crystal, space group, case, functional, remark, result
SrPdP, I41md, -1.5% uniaxial strain along [100], HSE12, -, electronic density of states near the Fermi level (within about 0.2 eV) 0.310 states/eV per atom; strain energy 1.483 meV atom⁻¹; uniaxial stress σ (positive in tension) -1.400 GPa
Mn2InGa, P4/mmm, -, SCAN+rVV10, -, electronic density of states near the Fermi level (within about 0.2 eV) 0.687 states/eV per atom; Fermi-surface average of vF 3.882 10⁵ m/s; spin polarisation of the electronic states near the Fermi level -52.68 %; max. atomic spin moment ms 3.511 μ_B
A15 V3Sn, Pm-3n, -, HSE, -, electronic density of states near the Fermi level (within about 0.2 eV) 0.806 states/eV per atom
Sr4ZnAl, P4/mmm, -, SCAN, doubtful, electronic density of states near the Fermi level (within about 0.2 eV) 0.761 states/eV per atom
HfSnSe, P4/nmm, -, DFT-LDA, doubtful, electronic density of states near the Fermi level (within about 0.2 eV) 0.265 states/eV per atom
CsCdBi, P4/nmm, +5.4% shear strain between [100] and [001], DFT-LDA, -, electronic density of states near the Fermi level (within about 0.2 eV) 0.113 states/eV per atom; strain energy 1.537 meV atom⁻¹; shear stress τ 0.274 GPa
W4Cr, I4/m, -, r²SCAN, -, electronic density of states near the Fermi level (within about 0.2 eV) 0.479 states/eV per atom
YZrIn2, Fm-3m, -, HISS, -, electronic density of states near the Fermi level (within about 0.2 eV) 0.949 states/eV per atom; Fermi-surface average of vF 3.707 10⁵ m/s
Zr2VCN, C2, -, DFT-LDA, -, electronic density of states near the Fermi level (within about 0.2 eV) 0.467 states/eV per atom
SnGe, P63mc, "+1% uniaxial strain along [0001], other dimensions held", PBEsol+SOC, -, electronic density of states near the Fermi level (within about 0.2 eV) 0.050 states/eV per atom
BaPt3O6, Cmmm, -, BEEF-vdW, -, electronic density of states near the Fermi level (within about 0.2 eV) 0.275 states/eV per atom
Ta3Nb2Rh, P4/mmm, -, HSE, -, electronic density of states near the Fermi level (within about 0.2 eV) 0.703 states/eV per atom
Ga2Al2N3As, P3m1, at 5 GPa, WC, -, electronic density of states near the Fermi level (within about 0.2 eV) 0.132 states/eV per atom
IrAgCuGa, F-43m, -, HSEsol+SOC, -, electronic density of states near the Fermi level (within about 0.2 eV) 0.292 states/eV per atom; Fermi-surface average of vF 8.621 10⁵ m/s
Ga3N2P, I-4m2, -, vdW-DF-cx, -, electronic density of states near the Fermi level (within about 0.2 eV) 0.063 states/eV per atom
orthorhombic PtSi, Pnma, -, r2SCAN+SOC, -, electronic density of states near the Fermi level (within about 0.2 eV) 0.231 states/eV per atom
TiCuAl2, P4/mmm, -, OFR2, -, electronic density of states near the Fermi level (within about 0.2 eV) 0.463 states/eV per atom; Fermi-surface average of vF 4.606 10⁵ m/s
V5W4, P-3m1, -, r²SCAN, -, electronic density of states near the Fermi level (within about 0.2 eV) 0.970 states/eV per atom
Ga4Bi3As, R3m, -, TASK, -, electronic density of states near the Fermi level (within about 0.2 eV) 0.046 states/eV per atom
ZrHfNbN3, P3m1, "-2.25% biaxial strain in the (0001) plane, other dimensions held", r2SCAN+SOC, -, electronic density of states near the Fermi level (within about 0.2 eV) 0.322 states/eV per atom; strain energy 24.75 meV atom⁻¹; average in-plane stress (tensile positive) -16.11 GPa
ε-dititanium nitride, P42/mnm, "+1.5% uniaxial strain along [110], other dimensions held", WC, -, electronic density of states near the Fermi level (within about 0.2 eV) 0.500 states/eV per atom
hcp Ru, P63/mmc, -, vdW-DF3-opt2, -, electronic density of states near the Fermi level (within about 0.2 eV) 0.813 states/eV per atom; Fermi-surface average of vF 6.480 10⁵ m/s
YPdAl5, P4/mmm, -, HSE, -, electronic density of states near the Fermi level (within about 0.2 eV) 0.270 states/eV per atom
MnCu2SnTe3Se, Cm, on the lattice of MgCu2SnTe3Se, r²SCAN, -, electronic density of states near the Fermi level (within about 0.2 eV) 0.064 states/eV per atom; spin polarisation of the electronic states near the Fermi level 5.33 %; max. atomic spin moment ms 4.418 μ_B